{"formula": "Sr2TiPtO6", "sg": "I4/m", "xc": "DFT-PBEsol", "volume per atom [Å³/atom]": 12}
{"formula": "Co2ZrSi2", "sg": "I4/mmm", "case": "substitutional Ga impurity at the Zr site (Ga_Zr), 1 of 5 replaced", "xc": "WC+SOC", "density of states within about 0.4 eV of the Fermi energy [states/eV per atom]": 0.593}
{"formula": "PbCdSn2Se4", "sg": "P2/m", "case": "neutral Sn monovacancy (V_Sn) (site 2 of 2), 32 atoms per supercell, pure elements as reference", "xc": "DFT-r2SCAN", "formation enthalpy [eV]": 0.6}
{"formula": "Ti2IrCo", "sg": "R-3m", "case": "substitutional Au impurity at the Co site (Au_Co), 1 of 8 replaced", "xc": "PBEsol+DMFT", "highest long-lived on-site d-electron moment in the paramagnetic (PM) phase [μ_B]": 0.929, "largest equal-time local magnetic moment of any d shell [μ_B]": 1.606}
{"formula": "LaGa2", "sg": "P6/mmm", "xc": "DFT-r2SCAN", "compression modulus [GPa]": 73}
{"formula": "KAsF6", "sg": "R-3m", "case": "(11-20) surface, 11.2 Å film", "xc": "DFT-HSE06", "EA [eV]": 3.1}
{"formula": "silicon monosulfide", "case": "isolated sheet", "xc": "DFT-PBEsol", "IP [eV]": 5.0}
{"formula": "Ca4PbTe5 (100)", "sg": "I4/mmm", "case": "6.7 Å thick film", "xc": "DFT-HSE06", "calculated band gap E_g [eV]": 0.3}
{"formula": "RuZn3", "sg": "I4/mmm", "case": "(100) surface, 7.4 Å film", "xc": "DFT-r2SCAN", "surface energy [J/m2]": 1.8}
{"formula": "Mg5Pt2 (001)", "sg": "C2/c", "case": "11.2 Å thick film", "xc": "r2SCAN+D3(BJ)+SOC", "density of states within about 0.2 eV of the Fermi energy [states/eV per atom]": 0.382}
{"formula": "Hf4AlP", "sg": "I422", "case": "Zr substituting for Hf, 1 in 16", "xc": "DFT-PBEsol", "density of states within about 0.4 eV of the Fermi energy [states/eV per atom]": 0.511}
{"formula": "WSTe", "case": "isolated sheet", "xc": "DFT-r2SCAN", "EA [eV]": 3.8}